crystal, space group, method, result
HK3O8Se2, C2/c, r2SCAN meta-GGA, hole mass (along c) 3.4 m_e; hole mass (along b) 3.9 m_e
KSnTe4V, Pm, r²SCAN+rVV10, hole mass (along b) 0.37 m_e; hole mass (at 11° from [10−1]) 7.5 m_e; hole mass (along [101]) 15 m_e
La3ScS6, P21/m, r²SCAN+rVV10, hole mass (at 7° from [10−1]) 0.41 m_e; hole mass (along b) 1.3 m_e; hole mass (at 11° from [101]) 2.7 m_e
Cl6MnPbTl2, P-1, r²SCAN+U+rVV10, hole mass (at 3° from b) 1.4 m_e; hole mass (at 28° from [110]) 2.2 m_e; hole mass (at 6° from the normal to the ab plane) 6.3 m_e
Br3GeITl2, I4mm, r²SCAN+rVV10, hole mass (in the ab plane) 0.090 m_e; hole mass (along c) 2.8 m_e
Mg4MnSTe4, I-4, r²SCAN+rVV10, hole mass (in the ab plane) 5.8 m_e; hole mass (along c) 2.5 m_e
C20H14BrClN2O2, P-1, r²SCAN+rVV10, hole mass (along a) 11 m_e
Ac2HLiS3, Immm, r2SCAN meta-GGA, hole mass (along b) 0.38 m_e; hole mass (along a) 0.47 m_e
C11H10ClNO2S, P-1, r²SCAN+rVV10, hole mass (along a) 1.4 m_e; hole mass (at 9° from the normal to the ac plane) 21 m_e
Au2In2SSe3, C2, r²SCAN+rVV10, hole mass (at 12° from c) 0.76 m_e; hole mass (at 12° from the normal to the bc plane) 1.8 m_e; hole mass (along b) 2.0 m_e
C12H15ClO3, P-1, r²SCAN+rVV10, hole mass (at 10° from [101]) 15 m_e; hole mass (at 29° from a) 27 m_e
Mn3O8Sn, R-3m, r²SCAN+U, hole mass (in the ab plane) 3.5 m_e; hole mass (along c) 18 m_e
AlO3V, P1, r²SCAN+U, hole mass (at 2° from b) 34 m_e
IO4Tl, I41/a, r2SCAN meta-GGA, hole mass (in the ab plane) 3.7 m_e; hole mass (along c) 4.1 m_e
CrTiWO6, P42nm, r²SCAN+U, hole mass (in the ab plane) 2.4 m_e; hole mass (along c) 16 m_e
Br2Cl2Os, Cmmm, r²SCAN+rVV10, hole mass (along c) 0.52 m_e; hole mass (along a) 5.3 m_e; hole mass (along b) 13 m_e
MgSb2F12, C2, r²SCAN+rVV10, hole mass (along b) 8.1 m_e; hole mass (along a) 10 m_e
BaCu2HfSe4, I222, r²SCAN+rVV10, hole mass (along c) 0.43 m_e; hole mass (along b) 0.44 m_e; hole mass (along a) 1.6 m_e
AlN, R3m, r2SCAN meta-GGA, hole mass (in the ab plane) 4.0 m_e; hole mass (along c) 0.82 m_e
C14H20FNOS, P21, r²SCAN+rVV10, hole mass (along a) 6.7 m_e; hole mass (along b) 8.0 m_e
O6PdSrTe, P312, r2SCAN meta-GGA, hole mass (in the ab plane) 5.6 m_e; hole mass (along c) 4.1 m_e
O2SScY, P4mm, r2SCAN meta-GGA, hole mass (in the ab plane) 0.88 m_e; hole mass (along c) 3.2 m_e
InNa3S6Sc2, C2/m, r2SCAN meta-GGA, hole mass (along a) 0.82 m_e; hole mass (along b) 0.83 m_e; hole mass (normal to the ab plane) 6.2 m_e
Ca3Mn2Ge3O12, I41/a, r²SCAN+U, hole mass (in the ab plane) 21 m_e; hole mass (along c) 37 m_e